According to RPBE at r2SCAN's lattice, a nearest-neighbor N_{Si}–B_{Si} pair in diamond cubic Si (-1 charge state, C_3v configuration) has an average distance between the defect N and its 3 neighbouring Si atoms in a supercell of 64 lattice sites sampled at a single k-point of 1.858 angstrom and an average distance between the defect B and its 3 neighbouring Si atoms in a supercell of 64 lattice sites sampled at a single k-point of 2.017 angstrom.